| Formula | Symmetry | Case | Functional | Remark | Result |
|---|---|---|---|---|---|
| Cd4Se2Te3Zn | R3m, rhombohedral | - | DFT-PBEsol | - | wavenumber of the lowest-lying optical phonon at the Brillouin zone centre (negative if imaginary) 21.11 cm-1 |
| Ti5NbCo4 | P4/mmm | (110) surface, 4.2 Å film | DFT-r2SCAN | doubtful | average distance from each atom to its closest neighbor 2.396 angstrom; film thickness t from the outermost nuclear positions 2.175 angstrom; shortest nearest-neighbor distance 2.330 angstrom |